DFT results

Crystal, System, Theory, Remark, Bader charge of W (ground state) [e], "Bader charge of W (with the core hole, counting its charge) [e]"
bare W(110) surface, "surface W atom (bonded to 10 W, and to 2 C and Pt of the adsorbate; 0.1 Å above the adsorbate-free surface's top heavy atom) beside intact adsorbed Pt(MeCp)Me3, adsorption density 0.88 nm⁻²", r²SCAN on r²SCAN+rVV10 geometries, "partly dissociated, with a bond stretched by over 18%; at best metastable, as a reacted form is lower", 0.43, -0.15